monoclinic Pb2BiTaO6 in C2/m, No. 12 by SCAN -> enthalpy of formation -1.9 eV/atom
rhombohedral HgInAsS in R3m, No. 160 by SOGGA -> enthalpy of formation -0.2 eV/atom
Mg2Hf2Nb in I4/mmm by PBEsol -> enthalpy of formation 0.1 eV/atom
trigonal W2PtCo2Si4 in P3m1, No. 156 by r2SCAN -> enthalpy of formation -0.1 eV/atom